| Formula | System | Theory | Theoretical lowest direct bandgap [eV] |
|---|---|---|---|
| bytízite (Cu3SbSe3) | on the r2SCAN structure | G0W0 from HSE06 | 1.67 |